Calculated properties

Ga2NAs (space group R3m) by DFT-PBE → mean density of states in a window of roughly ±0.2 eV centred on E_F 0.143 states/eV per atom
NbTaC2 (space group P4/mmm) by vdW-DF-cx → mean density of states in a window of roughly ±0.2 eV centred on E_F 0.333 states/eV per atom, average v_F 8.619 10⁵ m/s
RuO2 (space group P42/mnm), (001) surface, 7.7 Å film by DFT-PBEsol → mean density of states in a window of roughly ±0.2 eV centred on E_F 0.487 states/eV per atom
Pd2ThSi2 (space group I4/mmm) by DFT-r2SCAN → mean density of states in a window of roughly ±0.2 eV centred on E_F 0.421 states/eV per atom
Pt2Ni3 (space group C2/m) by DFT-PBE → mean density of states in a window of roughly ±0.2 eV centred on E_F 1.453 states/eV per atom, spin polarization around the Fermi energy -66.00 %, maximum spin magnetic moment on a single atom 0.750 μ_B
Ti2NbN3 (space group I4/mmm), (001) surface, 19.2 Å film by r2SCAN+rVV10 → mean density of states in a window of roughly ±0.2 eV centred on E_F 0.439 states/eV per atom
LaTe, film with its surfaces parallel to the (001) planes, about 10 Å thick, with Y for the outermost La by DFT-PBEsol → mean density of states in a window of roughly ±0.2 eV centred on E_F 0.540 states/eV per atom
ZrTa2C3 (space group Immm), (001) surface, 19.3 Å film by DFT-PBE → mean density of states in a window of roughly ±0.2 eV centred on E_F 0.308 states/eV per atom
Fe, (001) film, about 7 Å thick, with Mn for the outermost Fe by DFT-PBEsol → mean density of states in a window of roughly ±0.2 eV centred on E_F 1.069 states/eV per atom, spin polarization around the Fermi energy 41.25 %, maximum spin magnetic moment on a single atom 3.451 μ_B
Mn3Sn (space group P63/mmc), (0001) surface, 4.3 Å film by DFT-PBE → mean density of states in a window of roughly ±0.2 eV centred on E_F 1.098 states/eV per atom, spin polarization around the Fermi energy -55.60 %, maximum spin magnetic moment on a single atom 3.246 μ_B
(100)-oriented IrNiSi2 surface (space group Pmn2_1), 5.2 Å film by vdW-DF-cx → mean density of states in a window of roughly ±0.2 eV centred on E_F 0.441 states/eV per atom
Ga2NbSc, film with its surfaces parallel to the (110) planes, about 8 Å thick by WC → mean density of states in a window of roughly ±0.2 eV centred on E_F 0.756 states/eV per atom
(010)-oriented Al5Cu3Ni2 surface (space group Cm), 8.0 Å film by PW91 (remark: doubtful) → mean density of states in a window of roughly ±0.2 eV centred on E_F 0.440 states/eV per atom
hcp Ti by DFT-PBEsol → mean density of states in a window of roughly ±0.2 eV centred on E_F 1.065 states/eV per atom, average v_F 2.750 10⁵ m/s
D019 WCo3 (space group P63/mmc) by PW91 → mean density of states in a window of roughly ±0.2 eV centred on E_F 0.708 states/eV per atom, spin polarization around the Fermi energy -13.85 %, maximum spin magnetic moment on a single atom 0.344 μ_B
Au5Li2 (space group C2/m) by revPBE+D3(BJ) → mean density of states in a window of roughly ±0.2 eV centred on E_F 0.278 states/eV per atom